First-principles data

## tetragonal Sr2MnTeO6(1 0 0) slab (I4/m, #87), t_film = 11.2 Å
PBEsol results
remark: not the ground state
magnetic moment per atom: 0.40 μB per atom

## wolframite-type FeMoO4(0 0 1) slab, t_film = 4.9 Å
HSE06 results
magnetic moment per atom: 0.67 μB per atom

## CoCuInBi (Pmc21), (110) surface, 16.1 Å film
BEEF-vdW results
magnetic moment per atom: 0.17 μB per atom

## CrZn4, (110) thin film, around 13 Å thick, {210} surface in the parent cubic setting, substitutional Ag on the outermost Zn sites
r2SCAN results
magnetic moment per atom: 0.79 μB per atom

## trigonal MnPd2O6 (P-31m, #162), free-standing 2D crystal, 1-layer slab
LDA results
magnetic moment per atom: 0.33 μB per atom

## trigonal Sr2NiF6 (P-3m1, #164)
LDA+U results
magnetic moment per atom: 0.22 μB per atom

## cubic ScCoPtGa (F-43m, #216)
r2SCAN results
magnetic moment per atom: 0.27 μB per atom

## Nb5CrMn4 (P4/mmm), (101) surface, 11.9 Å film
HSEsol results
magnetic moment per atom: 0.50 μB per atom